Computed values

With LDA, we obtain for monoclinic Ni₃AgSb₂Bi (space group Cm) (uniaxial strain ε = -0.75% along [001]) a calculated energy gap of 0.00 eV.

Calculations on tetragonal SrMnSn (space group P4/nmm) with HSE06 yield a calculated energy gap of 0.24 eV.

With TASK, we obtain for orthorhombic Si₂GeSn (space group Pmm2) (biaxially strained by +3% in the (001) plane) a calculated energy gap of 0.60 eV.

Calculations on trigonal NbSn₂Se₄Te₂ (space group P3m1) with HSE06+D3(BJ) yield a calculated energy gap of 0.00 eV.

Calculations on SbB3N4 (space group Cm) (on the lattice of AlB3N4) with HSE06 yield a calculated energy gap of 1.03 eV.

With LDA, we obtain for rhombohedral Zr₃O (space group R3̄c) (biaxially strained by +3% in the (112̄0) plane) a calculated energy gap of 0.00 eV.

Calculations on tetragonal LuYMg₆ (space group P4/mmm) (lattice parameters set to LuYIn₆ values) with LDA (VWN) yield a calculated energy gap of 0.00 eV.

With r²SCAN, we obtain for monoclinic Fe₂Pd₆CuAg (space group Cm) a calculated energy gap of 0.00 eV.

With HSE06, we obtain for tetragonal Cu₂RhCo₄Ni (space group P4/mmm) a calculated energy gap of 0.00 eV.

With PBEsol, we obtain for tetragonal Ti₆CoPd (space group I4/mmm) a calculated energy gap of 0.00 eV.

With HSE06, we obtain for cubic Rb₂SiH₆ (space group Fm3̄m) (lattice parameters set to Cs₂SiH₆ values) a calculated energy gap of 2.91 eV.

With PBEsol, we obtain for spinel ZnTi₂O₄ a calculated energy gap of 0.00 eV.

Calculations on PdNi4Cu4In3 (space group P3m1) with r²SCAN yield a calculated energy gap of 0.00 eV.

With PBEsol+DMFT, we obtain for rhombohedral Mn₂Fe₃Pt₃ (space group R3m) (under an applied pressure of 12 GPa) a calculated energy gap of 0.00 eV.

Calculations on rhombohedral Hg₇Se₆Te (space group R3m) (under an applied pressure of 1 GPa) with BEEF-vdW yield a calculated energy gap of 0.00 eV.

With vdW-DF3-opt1, we obtain for SrSb4O6Br2 (space group I4/mmm) (-0.75% biaxial strain in the (001) plane) a calculated energy gap of 0.00 eV.